DFT results

cubic potassium tantalate, (001) plane strained biaxially by +2% by PBE → strain energy Es 13.61 meV per atom, direction-averaged in-plane stress σip (positive for tension) 8.248 GPa
monoclinic Ti3MoSi3Ge (No. 6), (001) plane strained biaxially by -2% by PET-MAD-S 1.6 (machine-learned potential) → strain energy Es 7.984 meV per atom, direction-averaged in-plane stress σip (positive for tension) -4.300 GPa
rhombohedral LaFe3B4O12 (No. 155), (0001) plane strained biaxially by +0.75% by PET-OMat-S (machine-learned potential) (remark: not the ground state) → strain energy Es 1.289 meV per atom, direction-averaged in-plane stress σip (positive for tension) 2.591 GPa
monoclinic ordered MgSi0.5Ge0.5O3 (No. 8), shear strain of +3.38% between the [010] and [100] directions by rigid-ion Morse (force field) → strain energy Es 0.710 meV per atom, shearing stress 0.739 GPa
monoclinic In5AlP2As4 (No. 6), (001) plane strained biaxially by -2.4% by PBE → strain energy Es 11.99 meV per atom, direction-averaged in-plane stress σip (positive for tension) -3.045 GPa
wurtzite gallium antimonide (No. 186), uniaxial strain ∥ [11-20]: -1.5% by PBEsol → strain energy Es 1.757 meV per atom, σ (uniaxial, tension positive) -1.289 GPa
CsSnI2Br perovskite (No. 123), +2% [100] uniaxial strain, lateral dimensions fixed by PBEsol (remark: doubtful) → strain energy Es 2.238 meV per atom
trigonal ordered Ge0.625Sn0.375 (No. 156), (11-20) plane strained biaxially by -2% by PET-OMat-S (machine-learned potential) → strain energy Es 7.316 meV per atom, direction-averaged in-plane stress σip (positive for tension) -2.107 GPa
trigonal ordered Hg0.5Zn0.5S0.5Se0.5 (No. 156), (0001) plane strained biaxially by -1.5% by Stillinger-Weber (force field) → strain energy Es 3.678 meV per atom, direction-averaged in-plane stress σip (positive for tension) -1.631 GPa
ordered W0.5Mo0.5S2, two-dimensional (2D) nanosheet, +1.6% uniaxial strain along the shortest lattice vector by GFN1-xTB (tight binding) → strain energy Es 2.234 meV per atom, σ2D (uniaxial, tensile positive) 1.440 N/m
BiSbSTe2 (Cm), +1.6% biaxial strain in the (100) plane by PET-OMat-S+D3(BJ) (machine-learned potential) → strain energy Es 2.624 meV per atom, direction-averaged in-plane stress σip (positive for tension) 0.869 GPa
trigonal lithium indium telluride (No. 156), under biaxial strain of +2.25% in the (0001) plane, other dimensions fixed by PET-MAD-S 1.6 (machine-learned potential) → strain energy Es 6.613 meV per atom, direction-averaged in-plane stress σip (positive for tension) 1.373 GPa